Crystal & System & Theory & Remark & Fluorine binding energy relative to the interstitial 1.5 Å inside amorphous SiO$_2$, with the Fermi level at the middle of the Si band gap (positive if bound) [eV] & Energy gained by binding F, relative to interstitial F 1.5 Å into a-SiO$_2$, for E$_F$ at the Si conduction-band edge [eV] \\
\hline
V_O+F near the interface of the Al-doped HfO$_2$/SiO$_2$ stack on Si(001) & 0.5 Å into the amorphous SiO2 from interface 2, the first interface of SiO2 with HfO2 & r2SCAN & one site in one model; the passivant doesn't stay bonded at the defect; not checked against measurements & 1.05 & 1.05 \\